Calculated properties

Formula; Symmetry; System; observed; Functional; Result
PbS2; Fd-3m, #227; in the SnS2 lattice; -; DFT-PBEsol; lowest optical phonon at the zone centre (negative if imaginary) 12.32 cm⁻¹
SrIrRhSe6; P312, #149; -; -; HISS; lowest optical phonon at the zone centre (negative if imaginary) -76.51 cm⁻¹
ScPt2Pb; Fm-3m, #225; -; -; hybrid DFT (HSE06); lowest optical phonon at the zone centre (negative if imaginary) 40.17 cm⁻¹
Zr2AgIn; P4/mmm, #123; -; -; DFT-PBEsol; "lowest optical phonon at the zone centre (negative if imaginary) 96.52 cm⁻¹; resistivity from phonons at 300 K (in the basal plane) 22.26 μΩ cm; resistivity from phonons at 300 K (along c) 37.57 μΩ cm; electron-phonon coupling constant λ 0.434; electrons' mean free path at 300 K 6.104 nm"
Tl3ClBr2; P-3m1, #164; -; -; hybrid DFT (HSE06); lowest optical phonon at the zone centre (negative if imaginary) 25.05 cm⁻¹
HfZn5; Cmmm, #65; -; -; hybrid DFT (HSE06); lowest optical phonon at the zone centre (negative if imaginary) 91.57 cm⁻¹
wolframite-type MgWO4; P2/c; -1% biaxial strain in the (001) plane; -; DFT-PBEsol; lowest optical phonon at the zone centre (negative if imaginary) 98.65 cm⁻¹
HfTiAl2; P4/mmm; +4.5% shear strain between [001] and [110]; -; PET-MAD-S 1.6 (machine-learned potential); lowest optical phonon at the zone centre (negative if imaginary) 200.2 cm⁻¹
Zn2SiO4; I-42d, #122; at a pressure of 3 GPa; "Zn2SiO4 (rhombohedral, R-3) at ambient pressure: size of the birefringence 0.02; Zn2SiO4 (willemite, R-3) at ambient pressure: refractive index 1.691 (at 589 nm)"; DFT-PBEsol; "lowest optical phonon at the zone centre (negative if imaginary) 95.87 cm⁻¹; mean electronic relative permittivity 3.498; long-wavelength refractive index (mean over directions) 1.870; birefringence (extraordinary less ordinary index) -0.024"
antifluorite Mg2C; -; biaxially strained by +3% in the (001) plane, cell otherwise fixed; -; BLYP; lowest optical phonon at the zone centre (negative if imaginary) 319.1 cm⁻¹
RbVBr6; C2/m, #12; in the CsVBr6 lattice; -; DFT-PBEsol; lowest optical phonon at the zone centre (negative if imaginary) 21.17 cm⁻¹
In3ScO6; R-3, #148; in the Y3ScO6 lattice; -; r2SCAN+D3(BJ); "lowest optical phonon at the zone centre (negative if imaginary) 90.86 cm⁻¹; mean electronic relative permittivity 4.565; long-wavelength refractive index (mean over directions) 2.136; birefringence (extraordinary less ordinary index) -0.052"